DFT results

[RPBE] C40 niobium disilicide (remark: not checked against measurements): squared Drude plasma frequency (ħω_p)² along a = 8.88 eV², squared Drude plasma frequency (ħω_p)² along c = 14.8 eV²
[DFT-r2SCAN] Rh vacancy on the Si-terminated (001) surface of MnP-type RhSi, ideal cut, lowest-energy termination (remark: not checked against measurements; a lower path may exist; may depend on the cell's size; this ideal face wouldn't be stable in equilibrium): Vineyard hopping prefactor ν, [010] direction = 5.0 THz, TS imaginary frequency, magnitude, [010] direction = 2.0 THz
[DFT-r2SCAN] wurtzite gallium nitride (space group No. 186), Si incorporated on the N sublattice, charge -1, C3v symmetry, local vibrational mode: the 2nd highest of 2, in a phonon gap (remark: its lab check passed, but had no case like this): harmonic frequency = 517 cm-1, harmonic vibrational frequency with silicon-30 substituted for the defect's silicon-28 atom = 506 cm-1
[harmonic transition-state theory on rev-vdW-DF2] the reaction Rh(CH3)(PF3)2* → Rh(PF3)2* + CH3* on Rh(111) (remark: this method missed its lab check on barriers; DFT didn't follow the whole path): log10 of the forward rate constant in s⁻¹ at 200 °C = 10.7, log10 of the forward rate constant in s⁻¹ at 300 °C = 11.0, log10 of the forward rate constant in s⁻¹ at 400 °C = 11.2, common logarithm of the rate constant of the back reaction in s⁻¹ per site, at 300 °C and unit coverages = 10.2
[DFT-PBEsol] bare Si(001)-2×1, band of the rock of GeH3 bonded to Ge (2 modes per cell) at the reacting site after the step GeH4(g) → GeH3* + H* (at neighbouring atoms of two dimers in one row (bare Ge and bare Ge)), 2.4 nm² cell (remark: the product may have lower forms): harmonic freq. (intensity-weighted avg.) = 442 cm-1
[r²SCAN-D4/SMD//B3LYP-D4 with no outer waters] conversion of [Sr(H2O)9]²⁺ to [SrCl(H2O)7]⁺ in water by uptake of one Cl⁻ ion and loss of 2 H2O (remark: the same calculation in ωB97M-V/SMD missed its lab check; the method's mean absolute error on like measurements is 8.8 log units): log stability constant (log₁₀ K) at 25 °C = 4.5
[ωB97M-V/C-PCM//B3LYP-D4] aqueous acidic Si–N hydrolysis in a silicon nitride cluster model (ring Si(OH)2NH(SiH2NH), site Si(OH)2-NH, acid H3O⁺), 3 further explicit waters, etchant at 1 mol/L, an alternative to the lowest path found, associative path (remark: this method missed its lab check; the vibrations don't confirm a saddle; ωB97M-V's Si-N barriers are far below those from measured etch rates): overall free-energy barrier ΔG‡ (25 °C, largest climb from the reactants or any earlier minimum) = 13.6 kJ/mol
[DFT-r2SCAN] D019 MoRh3 (space group P63/mmc), r2SCAN structure: ⟨v_F⟩ = 4.38 ×10⁵ m/s
[r²SCAN-D4//ωB97X-D3(BJ)] W(OH)⁺ + OH⁻ channel in the electron-impact ion-pair dissociation of gas-phase W(OH)2 (remark: not checked against measurements; a ground state's spin is unsure): thermochemical threshold E_th(0 K) = 10.74 eV
[DFT-HSE06] fluorine-on-oxygen substitutional defect in amorphous indium-gallium-zinc oxide (In:Ga:Zn molar ratio of 1:3:6), at an O site originally bonded to Ga at 1.82 Å, Zn at 1.87 Å, Zn at 1.94 Å (remark: a learned potential made the glass; not checked against measurements; one site in one model): (+/−) thermodynamic transition level below the conduction band edge = -0.64 eV
[ωB97M-V//PBE0-D3(BJ)] gas-phase reaction Zn(allyl)Me → ZnMe + allyl (remark: not checked against measurements): bond-breaking enthalpy at 298 K = 239.3 kJ/mol, ΔG_r at 298 K and 1 bar = 198 kJ/mol, ΔG_r at 500 K and 1 bar = 167 kJ/mol, ΔG_r at 700 K and 1 bar = 137 kJ/mol
[DFT-r2SCAN] amorphous indium gallium zinc oxide with In:Ga:Zn = 3:1:1 (remark: a learned potential made the glass): share of linked metal-oxygen polyhedra that share a corner = 74 %, share of linked metal-oxygen polyhedra that share an edge = 25 %, share of linked metal-oxygen polyhedra that share a face = 1 %
[r²SCAN+rVV10] bare W(110), tetrakis(dimethylamido)hafnium adsorbed on a full inhibitor layer of methanethiol (bound by MeSH → CH3S* + ½ H2; 8.1 per nm²), less one molecule per cell,, 1.48 nm² cell (remark: not checked against measurements; the reference layer relaxed to a lower form): molecular adsorption energy, E(surface + molecule) − E(surface) − E(molecule) = -0.83 eV
[r²SCAN+rVV10] AlN in the amorphous state, reaction Al-N + H2 → Al-H + H-N of one molecule with one Al-N bond, at one 1.97 Å bond picked as typical, with the attacked Al bonded to 4 N, and the leaving N to 4 Al at angles of 89°, 107° and 112° to the bond, with the molecule beside it, before it reacts (remark: a learned potential made the glass): leaving-group distance d(Al–N_lg) at the attacked Al = 1.99 Å, Al(attacked)–H(attacking, from the molecule) distance = 2.69 Å, distance d(H–H) between the molecule's attacking atom and the atom being transferred = 0.75 Å, distance between the leaving N and the transferred H = 2.51 Å
[DD-r²SCAN] HfO2 (space group Pca21), N on O's site next to a vacancy of O, in its lowest form at each charge (remark: the supercell may bias an open shell's anisotropy; not checked against measurements): strain derivative of the formation energy in charge state 0 under tensile biaxial strain in the (001) plane = 35 meV/%, strain coefficient of the formation energy for uniaxial stress along [100], tension positive, charge state q = 0 = 16 meV/%
[PBEsol (partly with r²SCAN force constants) + T-matrix and Boltzmann transport] cubic diamond (carbon), Fe interstitial defect, charge -1, 1 unpaired electron, no free-carrier scattering (remark: the same calculation in r2SCAN missed its lab check on dopants that give free carriers; leaves out scattering by the defect's spin or reorientation; rough, as its spin state depends on the k-points; sensitive to a small gap between the defect's levels): defect density required to reduce the lattice thermal conductivity by 10% at room temperature = 6.8e+17 cm^-3, defect density required to reduce the lattice thermal conductivity by 50% at room temperature = 8.4e+18 cm^-3